Simulation summary

formula; system; theory; remark; binding energy of the W 4f7/2 photoemission line (zero at the Fermi level, calibrated using one measured line) [eV]; W 4f7/2 relative binding energy (substrate line set to zero) [eV]; W 4f7/2 BE shift from the substrate line (initial-state part only) [eV]; final-state (screening) contribution to the W 4f7/2 binding energy shift from the substrate line [eV]
bare W(110); "surface W atom (bonded to 10 W, and to Mo and Cl of the adsorbate; level with the adsorbate-free surface's top heavy atom; one of 2 alike) beside the adsorbed product of the step MoCl5 → MoCl4* + Cl*, coverage 0.88 per nm²"; r2SCAN ΔSCF on r2SCAN+rVV10 geometries; "its lab check passed, but had no case like this; the product may have lower forms"; 31.17; -0.22; -0.18; -0.04